Crystal  Symmetry  System  Theory  Remark  Result
hydroxylated monoclinic HfO₂(1̄11) surface (2.3 terminal OH/nm², 2.3 bridging OH/nm²)  -  Mo atom (in F4HMoO; bonded to 4 F and O, and to 2 O of the surface) of the adsorbed product of the step O-MoF5* + H2O → O-MoF4(OH)* + HF (earlier: MoF6 binds at O-H and loses F as HF), areal coverage of 0.76 per square nanometer  r²SCAN on r²SCAN+rVV10 geometries  the product may have lower forms  Bader charge on Mo in the ground state 2.94 e
Mo(110), with half a layer of O in threefold hollows (2×1)  -  surface Mo atom (bonded to O and 10 Mo, and to O of the adsorbate; 1.1 Å below the adsorbate-free surface's top heavy atom; one of 2 alike) beside intact adsorbed hexafluoroacetylacetone (enol), coverage 0.89 per nm²  r²SCAN on r²SCAN+rVV10 geometries  at best metastable, as a reacted form is lower  Bader charge on Mo in the ground state 0.53 e; q_Bader(Mo) with the core hole (hole charge included) 0.10 e; range of initial-state Mo 3d5/2 core-level shifts among like atoms (max − min) 0.08 eV
uncovered, distorted (100) face of TaN in its cubic phase  -  Mo atom (bonded to 2 O and 2 Cl, and to N of the surface) of intact adsorbed MoO2Cl2, areal coverage of 0.65 per square nanometer  r²SCAN on r²SCAN+rVV10 geometries  the thin slab distorts; the surface is metastable, as it has a lower form  Bader charge on Mo in the ground state 1.47 e; q_Bader(Mo) with the core hole (hole charge included) 1.12 e; number of electrons gained by the adsorbate on core-hole formation from Bader analysis, which overestimates the charge transfer 1.18
molybdenite (molybdenum disulfide)  P6₃/mmc  (F_S–O_S) defect complex, 2H polytype, at the measured lattice, charge +1, atom: Mo with 1 O at 2.04 Å, 1 F at 2.22 Å and 4 S at 2.38 Å, 2.0 Å from the defect  r²SCAN  -  ground-state Bader charge of Mo 1.46 e; defect-induced change in the Bader charge on molybdenum 0.20 e
bare wurtzite ZnO(101̄0) surface  -  Mo atom (in ClMoO2; bonded to 2 O and Cl, and to 2 O of the surface) of the adsorbed product of the step MoO2Cl2 → MoO2Cl* + Cl*, areal coverage of 0.75 per square nanometer  r²SCAN on r²SCAN+rVV10 geometries  the product may have lower forms  Bader charge on Mo in the ground state 2.60 e
amorphous Al2O3 with 7.2 OH per nm²  -  Mo atom (bonded to O and 4 Cl, and to O of the surface) of intact adsorbed MoOCl4, coverage 0.90 per nm²  r²SCAN on r²SCAN+rVV10 geometries  one small patch, and a learned potential made the glass; the surface is metastable, as it has a lower form  Bader charge on Mo in the ground state 2.44 e
clean RuAl(110) surface  -  Mo atom (bonded to 2 O and 2 Cl, and to 2 Ru and Al of the surface) of intact adsorbed MoO2Cl2, areal coverage of 1.00 per square nanometer  r²SCAN on r²SCAN+rVV10 geometries  partly dissociated, with a bond stretched by over 18%; at best metastable, as a reacted form is lower  Bader charge on Mo in the ground state 1.77 e; q_Bader(Mo) with the core hole (hole charge included) 1.35 e; number of electrons gained by the adsorbate on core-hole formation from Bader analysis, which overestimates the charge transfer 1.18
one Mo atom on free-standing monolayer 1H-MoS2 with a vacancy of one Mo and three of its S neighbours (cut from the upper face)  -  where the adatom comes to rest after approaching the upper face  r²SCAN+rVV10  -  Bader charge of Mo 0.99 e; site-projected moment of Mo (Hirshfeld scheme) 0.00 Bohr magnetons; total magnetic moment 0 Bohr magnetons; shortest Mo-S distance 2.35 Å; nearest-neighbor Mo-Mo distance 2.62 Å
Mo_i in amorphous Ti₃₈B₂₅N₃₇  -  atom relaxed after insertion at the largest voids, unweighted mean over sites  r²SCAN  a learned potential made the glass  Mo Bader charge at the local minimum 0.81 e; V_B(Mo), relaxed site 14.5 Å^3; magnetic moment of Mo at its equilibrium site 0.0 Bohr magnetons; relaxed NN distance around Mo 2.09 Å
W2C  P-31m  Mo on W's site  r²SCAN  -  Bader charge on Mo 0.84 e; Mo magnetic moment 0.0 Bohr magnetons; defect relaxation volume 0.0 Å^3; minimum Mo-C distance 2.10 Å
tungsten  Im3̄m  W-site Mo at the energy barrier top for 1/2[111̄] shear on (112)  r²SCAN  -  net atomic charge of Mo from Bader analysis, site nearest the fault plane 0.11 e; shortest interatomic distance from Mo at the site adjacent to the fault plane (closest site) 2.711 Å; Bader charge of Mo far from the fault 0.16 e; shortest bond length of Mo in the bulk-like region away from the fault 2.742 Å; relaxation volume at a bulk-like site far from the fault plane -0.2 Å^3
clean (001)-oriented C54 TiSi₂ surface  -  Mo atom (in ClMoO2; bonded to 2 O and Cl, and to 2 Si and Ti of the surface) of reacted MoO2Cl2 (split into ClMoO2 (on Si and Ti) and Cl (on Ti)), areal coverage of 0.64 per square nanometer  r²SCAN on r²SCAN+rVV10 geometries  the thin slab distorts; the surface is metastable, as it has a lower form; other products may be lower  Bader charge on Mo in the ground state 1.03 e; q_Bader(Mo) with the core hole (hole charge included) 0.66 e; number of electrons gained by the adsorbate on core-hole formation from Bader analysis, which overestimates the charge transfer 1.23
gold  Fm3̄m  Mo_Au at the ISF on the (111) plane  r²SCAN  -  net atomic charge of Mo from Bader analysis, site nearest the fault plane 1.07 e; shortest interatomic distance from Mo at the site adjacent to the fault plane (closest site) 2.895 Å; Bader charge of Mo far from the fault 1.07 e; shortest bond length of Mo in the bulk-like region away from the fault 2.894 Å; relaxation volume at a bulk-like site far from the fault plane -0.1 Å^3
TiAlN₂  I4₁/amd  Mo_Ti, atomically ordered alloy  r²SCAN  -  Bader charge on Mo 1.46 e; Mo magnetic moment 0.0 Bohr magnetons; defect relaxation volume 1.2 Å^3; minimum Mo-N distance 2.13 Å
Al3Sc  Pm-3m  Mo on Sc's site at the antiphase boundary on (111), with a shift of 1/2[1-10]  r²SCAN (VASP)  -  net atomic charge of Mo from Bader analysis, site nearest the fault plane -1.8 e; distance from Mo on the site closest to the fault plane to its nearest Al neighbor 2.662 Å; off-center displacement of Mo at the site closest to the fault plane 0.14 Å; Bader charge of Mo far from the fault -1.3 e; shortest Mo–Al bond length far from the fault 2.828 Å; distance of the Mo atom from its ideal site in the bulk-like region far from the fault 0.02 Å
one Mo atom on free-standing monolayer 1H-WSe2 with one Se vacancy in the upper face  -  where it lands from below  r²SCAN+rVV10  -  Bader charge of Mo 0.57 e; site-projected moment of Mo (Hirshfeld scheme) 4.54 Bohr magnetons; total magnetic moment 6 Bohr magnetons; shortest Mo-Se distance 2.68 Å